Simulation summary

r²SCAN+rVV10 run on Mg2Cd3Se2Te3 (No. 44), (100) surface plane, 8.9 Å thick film (remark: doubtful: the cells may differ in a second way, such as a distortion that only some of them made, so their differences needn't come from the stated change) finished: conduction band minimum below the vacuum level = 3.79 eV
DFT-r2SCAN run on Mg2HgS3 (Fdd2), (010) surface, 18.2 Å film finished: conduction band minimum below the vacuum level = 4.14 eV
MS0 run on CdHg4SSe4 (Imm2), (010) surface, 8.6 Å film finished: conduction band minimum below the vacuum level = 4.68 eV
HSE12s run on Mg2NF (No. 141), (001) surface plane, 10.0 Å thick film finished: conduction band minimum below the vacuum level = 1.64 eV
DFT-HSE06 run on FrNa2Bi, (010) surface slab, with a thickness of about 8 Å, orientation given in the ordered crystal's own axes (remark: doubtful: this k-mesh is coarse for a metal) finished: conduction band minimum below the vacuum level = 2.33 eV
DFT-r2SCAN run on H2P2ZrO6, N substituting for O in a sheet, 1 in 18 (remark: doubtful) finished: conduction band minimum below the vacuum level = 4.79 eV
DFT-r2SCAN run on Ba2InO3F (No. 129), (100) surface plane, 4.2 Å thick film finished: conduction band minimum below the vacuum level = 2.28 eV
rev-vdW-DF2 run on Na2Li2SrP2 (No. 166), (11-20) surface plane, 11.1 Å thick film finished: conduction band minimum below the vacuum level = 2.91 eV
r²SCAN+D4 run on ordered GaSe0.5S0.5, substitutional Sb impurity at the Se site (Sb_{Se}) in a sheet, site fraction 1/8 (remark: doubtful) finished: conduction band minimum below the vacuum level = 5.41 eV
vdW-DF3-opt2 run on Ba2V2O7 (No. 12), (110) surface plane, 12.3 Å thick film finished: conduction band minimum below the vacuum level = 2.35 eV
HISS run on Al2V2O7 (No. 15), (001) surface plane, 14.5 Å thick film finished: conduction band minimum below the vacuum level = 4.42 eV
DFT-HSE06 run on ordered Cd0.75Zn0.25S (No. 160), (11-20) surface plane, 10.1 Å thick film finished: conduction band minimum below the vacuum level = 3.88 eV
DFT-r2SCAN run on B4P2AsSb (No. 160), (11-20) surface plane, 6.7 Å thick film finished: conduction band minimum below the vacuum level = 4.77 eV
DFT-PBEsol run on Cd2ZnSeTe2 (No. 8), (010) surface plane, 4.4 Å thick film finished: conduction band minimum below the vacuum level = 3.41 eV
SCAN run on AcOH (No. 216), (110) surface plane, 6.2 Å thick film finished: conduction band minimum below the vacuum level = 0.76 eV
DFT-r2SCAN run on 2H-Si, (10-11) surface plane, H-capped slab of thickness 7.3 Å finished: conduction band minimum below the vacuum level = 3.62 eV
DFT-r2SCAN run on InCl3, substitutional Ti impurity at the In site (Ti_{In}) in a sheet, site fraction 1/8 finished: conduction band minimum below the vacuum level = 5.08 eV
DFT-PBEsol run on AlSb (No. 136), (100) surface plane, 18.7 Å thick film finished: conduction band minimum below the vacuum level = 4.75 eV; vs expt.: AlSb (zincblende, F-43m): electron affinity = 3.65 eV
rMS-RPBEl run on PbBrI (No. 62), (100) surface plane, 8.7 Å thick film finished: conduction band minimum below the vacuum level = 2.91 eV
HSE12 run on LiBaGaP2 (C2/m), (100) surface, 10.8 Å film finished: conduction band minimum below the vacuum level = 2.36 eV
DFT-r2SCAN run on BaMgAsF (No. 129), (100) surface plane, 10.9 Å thick film finished: conduction band minimum below the vacuum level = 2.17 eV
HISS run on Sr3SiCl2 (No. 71), (100) surface plane, 12.2 Å thick film finished: conduction band minimum below the vacuum level = 1.96 eV
HSEsol run on Zn2GaPN4 (I-4), (100) surface, 4.5 Å film finished: conduction band minimum below the vacuum level = 4.41 eV
optPBE-vdW run on CsAgTeCl6 (P312), (11-20) surface, 10.4 Å film finished: conduction band minimum below the vacuum level = 4.77 eV